| Formula | Symmetry | System | Functional | Result |
|---|---|---|---|---|
| tetragonal Mn2Sb | No. 129 | +3% [001] uniaxial strain | GGA-PBE | average lateral strain -0.551 % |
| RbGaH4 | No. 119 | - | GGA-PBEsol | atomic volume 16.4 A^3/atom |
| Hg2PF | No. 160 | - | PET-MAD-S 1.6 (machine-learned potential) | modulus of rigidity (Hill average) 6.71 GPa; Hill-averaged Young's modulus 19.07 GPa; elastic constant C11 82.29 GPa; elastic constant C12 62.33 GPa; elastic constant C13 25.96 GPa; elastic constant C33 34.07 GPa |
| PdAu | No. 166 | (0001) in-plane biaxial strain of +1% | PET-OMAD-S (machine-learned potential) | atomic volume 15.8 A^3/atom |